Simulation summary

The point defect Wᵢ in monoclinic HfO₂ (charge 0, atom: W with 6 O at 2.07 to 2.26 Å and 4 Hf at 2.60 to 2.83 Å, part of the defect) was studied in r2SCAN ΔSCF (remark: such values missed their lab check, which had only other elements; the ground state's spin is unsure), where its ΔEB(W 4f) relative to W_Hf (q = +2) equals -6.25 eV, its initial-state contribution to the W 4f core-level shift relative to substitutional W on the Hf site in charge state +2 equals -5.80 eV and its final-state component of the W 4f CLS (vs. W_Hf with q = +2) equals -0.45 eV.